DFT results

- OH-terminated amorphous SiO₂ (4.1 OH nm⁻²), C atom (in C3H7ClSi; bonded to 3 H and C) of the adsorbed product of the step O-H* + O-Si(nPr)Cl2* → (O)2Si(nPr)Cl* + HCl (earlier: Si(nPr)Cl3 binds at O-H and loses Cl as HCl), coverage 0.69 per nm²: r2SCAN ΔSCF on r2SCAN+rVV10 geometries (remark: not checked against measurements; one small patch, and a learned potential made the glass; the surface is metastable, as it has a lower form; the product may have lower forms) core-level C 1s binding-energy shift (relative to C bonded to 3 H and C in gaseous Si(nPr)Cl3) -0.43 eV, initial-state part of the C 1s shift (relative to C bonded to 3 H and C in gaseous Si(nPr)Cl3) 0.02 eV, final-state (screening) part of the C 1s shift (relative to C bonded to 3 H and C in gaseous Si(nPr)Cl3) -0.45 eV